Calculated properties

## Rh-on-Rh(100) thermal ALD with a cyclopentadienyl(butadiene)rhodium dose ahead of each CH3OH dose, doses: 10 Pa for 2 s then 100 Pa for 10 s, with 5 s purges
a mean-field microkinetic model on RPBE//rev-vdW-DF2 (worse than guessing on published processes) results
remark: this model missed its lab check; the precursor already loosens a ligand as it lands; the model has no sink for the precursor's carbon, so any that stays limits growth; saturation is unsure, as dense layers rebuild the surface; no growth of Rh, with solid C favoured; that may be false, as this functional puts deposition too far uphill
net GPC (Rh, 100 °C): 0.00 atoms/nm²
net GPC (Rh, 200 °C): 0.00 atoms/nm²
net GPC (Rh, 300 °C): 0.00 atoms/nm²
net GPC (Rh, 400 °C): 0.00 atoms/nm²